Calculated properties

* ZrRhCuIn (No. 216): PET-OMat-S (machine-learned potential) incompressibility 136 GPa